First-principles data

When the band of the O-H stretch of weakly hydrogen-bonded OH bonded to Si (one mode per cell) at the reacting site before the step Hf-O-H* + ZnEt2 → Hf-O-ZnEt* + C2H6 (earlier: HfCl4 binds at O-H and loses Cl as HCl, then H2O replaces the grafted group's Cl with OH, releasing HCl (three times)) on Q³ α-cristobalite SiO2(101) surface (4.9 SiOH nm⁻²) (1.6 nm² cell) is calculated with r²SCAN+rVV10 (remark: not checked against measurements), the surface-normal component of the infrared intensity per cell is 4.0 km/mol.
We ran r²SCAN+rVV10 on the band of the symmetric Ge-H stretch of GeH2 bonded to Ge (one mode per cell) at the reacting site after the step Ge2H6(g) → Ge2H5* + H* (at neighbouring atoms of two dimers in one row (bare Si and bare Ge)) on clean Si(001)-(2×1) surface (2.4 nm² cell) (remark: not checked against measurements; the product may have lower forms) and found that its surface-normal component of the infrared intensity per cell is 22 km/mol.